Calculated properties

Formula, Case, Theory, Remark, ¹⁷O quadrupole coupling C_Q (eQV_zz/h) [MHz]
melt-quenched amorphous InGaZnO4 (quench rate 270 K/ps), "O atom (bonded to 3 In and 1 Zn; 2.89 Å from the defect) at an O vacancy (charge +2; the missing O was bonded to 2 In and 2 Zn; nearest metals In at 2.4 Å, Zn at 2.4 Å, In at 2.4 Å, Zn at 2.5 Å and Zn at 3.2 Å)", HSE06 on r2SCAN geometries, such values missed their lab check; a learned potential made the glass, 3.74